With DFT-PBEsol, we obtain for Sc3O (space group P6322) a volume of 17 Å³ per atom. With r²SCAN+rVV10, we obtain for In32SbP31 (space group P-43m) (no spin) a volume of 26 Å³ per atom.